Crystal, Case, Functional, Remark, +6/+5 trap level above the valence band edge of amorphous In2O3 [eV], +5/0 trap level above the valence band edge of amorphous In2O3 [eV]
an O vacancy with added NH near the interface of amorphous HfO2 on amorphous In2O3, 1.0 Å into the amorphous HfO2 from interface 1, r²SCAN, one site in one model; the passivant doesn't stay bonded at the defect; the defect moves or rebonds away from this site; a nearby site is lower; a lower state of another sort isn't counted; includes a wider rearrangement of the stack; its depth differs with its charge; the same calculation in HSE06 missed its lab check, 0.20, 0.89